Compound & System & Method & Remark & Nearest-neighbor Cr–N distance (4 N atoms) [Å] & Cr–N stretching force constant for the 4 nearest N neighbors [eV/Å²] \\
\hline
wurtzite gallium nitride & $\mathrm{Cr_{Ga}}$ defect, +1 charge state with 2 unpaired e⁻ & GGA-PBEsol & from a small supercell, whose images affect the defect strongly & 1.87 & 10.2 \\